DFT results

Crystal; Space group; Functional; Magnetic moment [μB/atom]
hexagonal Ni₂ZrGe; No. 194; r2SCAN meta-GGA; 0.1
monoclinic C₄H₁₂CoO₉; No. 9; r2SCAN+U+rVV10; 0.1